First-principles data

Calculations on an ordered monolayer of the alcohol C4H10O (R-OH → RO* + ½ H2, R = butyl) on bare W(110) (3.54 molecules per nm², 1 per cell) with rev-vdW-DF2 yield a gauche defect count of the molecular tails of 0 per cell, an average number of bonds formed with the substrate of 3 per molecule and a mean bonding distance between oxygen in the molecule and tungsten in the surface of 2.21 angstrom.
With rev-vdW-DF2//r²SCAN+rVV10, we obtain for the reaction O(surface) + F2(g) → 2 F(surface) + 1/2 O2(g) on initially clean amorphous HfO2 with 10.0 O atoms per nm² each replaced by 2 F (1.20 nm² slab cell) (remark: not checked against measurements; a rebuilt layer, which a real surface needn't reach; one patch of a glass that a learned potential made; the slab may be too thin) a mean ΔE_rxn from zero up to this coverage of -4.55 eV.
Calculations on the elementary step SiH2F2* + * → SiHF2* + H* on NbSi2(10-12) with Si termination with r²SCAN+rVV10//rev-vdW-DF2 (remark: not checked against measurements) yield a surface reaction energy ΔE, each adsorbate in its own cell of -0.31 eV.
Calculations on the gas-phase reaction TeI2 → TeI + I with a collision-limit estimate on CCSD(T)//PBE0-D3(BJ) (remark: not checked against measurements; spin-orbit coupling is treated only roughly) yield an upper bound on log10(k∞/s⁻¹) at 200 °C of -0.4, an upper bound on log10(k∞/s⁻¹) at 300 °C of 2.4 and an upper bound on log10(k∞/s⁻¹) at 400 °C of 4.3.